Crystal, Symmetry, System, Functional, Remark, Result
InGaZnO4 (R3m) with As on 11.1% of the In sites (1.4×10²¹ cm⁻³), -, "crystal with Ga and Zn in separate layers, periodic array of neutral dopants, at the undoped r2SCAN lattice, site symmetry m, no spin-orbit coupling", r²SCAN, "not checked against measurements; another form is close in energy, and other methods may prefer it", "doped-to-undoped conduction band velocity ratio at the filling level for one electron per dopant, corrected for supercell band folding 0.93; Bloch character of the unfolded conduction band at the filling level for one electron per dopant atom 87 %; site-projected CB weight on As (at the filling level for 1 electron/dopant) 2.0 %; site-projected conduction-band weight (replaced atom, before doping, at the level reached with one electron per dopant) 3.0 %"
alpha-quartz silicon(IV) oxide, -, "phosphorus–carbon complex (P_Si–C_O), total magnetization (μB): 0 for q = +3, 1 for q = +2", HSE, one charge is never the lowest (negative U); the pair isn't bound at some charges; an unsure charge correction, triple donor level (2+/3+) above E_v 1.40 eV; triple donor level (2+/3+) below E_c 6.42 eV
vacant O site in low-density amorphous InGaZnO4 (mass density 5.24 g/cm³), -, mean value over the sites, HSE06 + transition-state theory with r²SCAN prefactors, a learned potential made the glass; not checked against measurements, lg(k/s⁻¹) of lowest-barrier vacancy hopping at 100 °C in charge state +2 3.1; lg(k/s⁻¹) of lowest-barrier vacancy hopping at 250 °C in charge state +2 5.9
MgZnO2, Pmc21, "interstitial Co, an ordered alloy", r²SCAN, -, distance between Co and its nearest neighbor O in the +2 charge state 2.05 Å; distance between Co and its nearest neighbor O in the +1 charge state 1.86 Å; distance between Co and its nearest neighbor O in the 0 charge state 1.83 Å